Simulation summary

- NiAs-type BaO, initialized in the P63/mmc phase: DFT-PBEsol relative energy (rocksalt phase = 0) 2.70 meV per atom
- monoclinic Zn3Al in C2/m, -1% isotropic strain within the (010) plane: optB88-vdW (remark: doubtful: the k-mesh, or the interpolation on it, may be too coarse) cell volume per atom 15 Å³/atom
- monoclinic Mg2ZnC3N6 in C2/m, at 16 GPa: DFT-r2SCAN (remark: without LO-TO splitting) maximum zone-center phonon frequency (no LO-TO splitting) 2212 cm⁻¹
- cubic Ti3TaC in Pm-3m: HISS (remark: without LO-TO splitting) maximum zone-center phonon frequency (no LO-TO splitting) 616 cm⁻¹
- monoclinic Al2Ge2O7 in C2/m: SevenNet-l3i5 (machine-learned potential) ΔHf -2.2 eV atom⁻¹
- rhombohedral Cd3ZnSe4 in R3m, at 3 GPa: PET-OMat-S+D3(BJ) (machine-learned potential) cell volume per atom 26 Å³/atom
- rhombohedral Mo2SSeTe2 in R3m: TASK electron effective mass 0.81 m_0
- monoclinic Pt3S2Se4 in Cm: HSE06+D3(BJ) (remark: doubtful: it includes the strain energy of another functional's geometry) ΔHf -0.5 eV atom⁻¹
- tetragonal Zn4S3Te in I-42m: DFT-PBEsol cell volume per atom 21 Å³/atom
- orthorhombic Ca2MgPd2 in Immm, +2.4% isotropic strain within the (001) plane: DFT-PBEsol (remark: without LO-TO splitting) maximum zone-center phonon frequency (no LO-TO splitting) 259 cm⁻¹
- rhombohedral MgCd6SeTe6 in R3m: DFT-HSE06 cell volume per atom 34 Å³/atom
- ZrMoNi2Ge4 in P4mm: DFT (LDA) (remark: doubtful: it includes the strain energy of another functional's geometry) ΔHf -0.4 eV atom⁻¹
- V3Si in P4/mmm: DFT-r2SCAN in-plane ρ0 × λ (⊥ c) 10.93 10⁻¹⁶ Ω m², ρ × λ parallel to the c axis 10.99 10⁻¹⁶ Ω m²
- tetragonal NiAu4Ag in P4/mmm, shear strain of +1.5% between the [100] and [001] directions: DFT-PBEsol minimum optical phonon frequency ω_min at the Γ point (imaginary modes negative) 49.83 cm⁻¹
- tetragonal Ti4Ni4In2BiSb in I-4, -1.5% isotropic strain within the (001) plane: DFT-PBEsol cell volume per atom 17 Å³/atom
- tetragonal TaIrAl in I4mm: DFT-HSE06 bulk modulus 228 GPa
- monoclinic Mg4BiSbN6 in Cm: DFT-PBEsol (remark: doubtful) static dielectric constant κ 11
- Ba2AuAlO4 in P4/mmm: DFT-PBEsol cell volume per atom 15 Å³/atom
- cubic Ba2AuP in Fm-3m: DFT-PBEsol minimum optical phonon frequency ω_min at the Γ point (imaginary modes negative) 63.61 cm⁻¹, birefringence (ne − no) 0.000
- tetragonal Rb2NbSeCl5 in I4mm, at 2 GPa: DFT-PBEsol (remark: doubtful) static dielectric constant κ 8
- orthorhombic AlIn2N3 in Imm2: PET-OMAD-S (machine-learned potential) ΔHf -0.5 eV atom⁻¹
- trigonal BaV2PdO8 in P-3, +1% isotropic strain within the (11-20) plane: DFT-PBEsol minimum optical phonon frequency ω_min at the Γ point (imaginary modes negative) 64.23 cm⁻¹, average high-frequency dielectric constant 5.662, directionally averaged long-wavelength refractive index 2.379
- hexagonal ScGa3O6 in P-6m2: DFT-HSE06 calculated band-gap energy 3.8 eV
- hexagonal YCo3B2 in P6/mmm, at 5 GPa: DFT-PBEsol (remark: without LO-TO splitting) maximum zone-center phonon frequency (no LO-TO splitting) 644 cm⁻¹
- ZrScAg8 in P4/m: PET-OMat-S (machine-learned potential) vt (polycrystal) 1.947 km s⁻¹, θD from the mean sound velocity 247.2 K
- SrCuGa in P4/nmm: DFT-PBEsol in-plane ρ0 × λ (⊥ c) 10.56 10⁻¹⁶ Ω m², ρ × λ parallel to the c axis 48.58 10⁻¹⁶ Ω m², Poisson's ratio from the Hill-averaged bulk and shear moduli 0.287, polycrystalline longitudinal elastic wave velocity vl 3.507 km s⁻¹, vt (polycrystal) 1.916 km s⁻¹, θD from the mean sound velocity 224.6 K
- K2Na2PbO4 in C2/m: SevenNet-l3i5+D3(BJ) (machine-learned potential) cell volume per atom 17 Å³/atom
- rhombohedral CoCN2 in R-3m: AM05 DOS near EF (about ±0.4 eV) 0.547 states/eV per atom
- tetragonal KCoO2 in P4/nmm, -2% isotropic strain within the (001) plane: PET-OMat-S (machine-learned potential) (remark: not the ground state) strain energy 6.453 meV per atom, direction-averaged in-plane stress σip (positive for tension) -3.501 GPa
- 4H-SnS2 in P63mc, +3% biaxial strain in the (0001) plane: r2SCAN+D3(BJ) cell volume per atom 24 Å³/atom
- tetragonal HgCdC4N4S4 in I-4, -3% strain applied along the [100] axis: DFT-PBEsol strain energy 0.907 meV per atom, applied uniaxial stress (σ > 0 for tension) -0.411 GPa
- SrHg in Pm-3m: HISS DOS near EF (about ±0.4 eV) 0.572 states/eV per atom